According to r²SCAN, rhombohedral Pt₃Cu₄ in R3m has a lattice constant a of 2.697 Å, a lattice constant c of 44.71 Å, a density of 14.84 g/cm³, a mean distance to the nearest neighbour of 2.579 Å, a shortest distance from Cu to its first shell of neighbours of 2.503 Å and a longest distance from Cu to its first shell of neighbours of 2.697 Å.
According to r²SCAN, monoclinic Pd₄AuAgSn₄ in Pm has an energy of formation of -0.35 eV per atom.
According to r²SCAN, tetragonal CaCoSb₂ in P4/nmm has a density of states within about 0.2 eV of the Fermi level of 0.530 states/eV per atom, a spin polarisation near the Fermi level of 0.08 % and a largest spin moment on one atom of 0.981 μB.
At the DD-PBE0 level, Cd3HgSe4 in R3m shows a theoretical band gap of 0.69 eV.
At the PBEsol level, CrRh2S4 in Fd-3m shows a volume of 16.6 Å³ per atom.
According to PBEsol, NaLi2AcSb2 in P-3m1 has a volume of 25.2 Å³ per atom.
According to r²SCAN, tetragonal Ba₂CoZnN in P4/mmm has a lattice constant a of 5.789 Å, a lattice constant c of 3.527 Å, a density of 5.800 g/cm³ and a mean distance to the nearest neighbour of 2.541 Å.
At the r²SCAN level, hexagonal LaGd₃Cd₁₂ in P-6m2 shows a density of states within about 0.4 eV of the Fermi level of 0.550 states/eV per atom, a spin polarisation near the Fermi level of -7.20 % and a largest spin moment on one atom of 7.278 μB.
At the r²SCAN level, Nb5WCo4 in P4/mmm (+0.75% uniaxial strain along [001]) shows a lattice constant a of 3.195 Å, a lattice constant c of 14.36 Å, a density of 10.02 g/cm³, a mean distance to the nearest neighbour of 2.663 Å, a shortest distance from W to its first shell of neighbours of 2.758 Å and a longest distance from W to its first shell of neighbours of 3.195 Å.
At the MACE-MPA-0 (machine-learned potential) level, tetragonal CaTiN₂ in I-42d shows an energy of formation of -1.39 eV per atom.
At the PBEsol level, trigonal W₂MoO₆ in P-31m shows a volume of 10.8 Å³ per atom.
At the PBEsol level, Rb3CrTe4 in I-43m (-1.5% biaxial strain in the (001) plane) shows a volume of 38.5 Å³ per atom.
According to LDA, orthorhombic WIrO₄ in Cmmm (+1% biaxial strain in the (100) plane, other dimensions held) has a theoretical band gap of 0.00 eV.
At the r²SCAN level, CuSnSiP3 in Cm shows a mean distance from the Sn site to its 4 nearest neighbours of 2.530 Å.
According to r2SCAN+D3(BJ), KOsOBr4 in C2/m has an energy of formation of -1.07 eV per atom.
In the lab, Lu2V2O7 (pyrochlore, Fd-3m) at ambient pressure shows a saturation moment per atom of 0.169 μB (4.2 K). At the AM05 level, pyrochlore Lu₂V₂O₇ (at 4 GPa) shows a net moment of 0.18 μB per atom.